Computed values

InSe (space group R3m, no. 160), two-dimensional (2D) nanosheet, 1-layer
functional: PET-OMat-S+D3(BJ) (machine-learned potential)
cleavage energy Ecl: 0.3 J m-2

In₂Ga₃AlSb₆ (space group P3m1, no. 156), neutral In-site vacancy (site 1 of 2), calculated in a cell of 36 atoms
functional: DFT-LDA
remark: doubtful: the moment doesn't fit the electron count, so bands are partly filled on this k-mesh
calculated gap between the highest occupied and lowest unoccupied levels: 0.000 eV